First-principles data

We ran DD-PBE0 on HSE06 geometries on a vacancy–Ga defect pair (VMg–GaMg) in magnesia (#225) (charge +1, spin 1, about C2v symmetry, nucleus: Mg with 6 O at 2.04 to 2.15 Å, 2.15 Å from the atom with the most spin, mean of 4 alike) and found that its quadrupole coupling eQVzz/h of ²⁵Mg is 3.96 MHz and its net spin on the atom (in its Voronoi cell) is -0.005 electrons.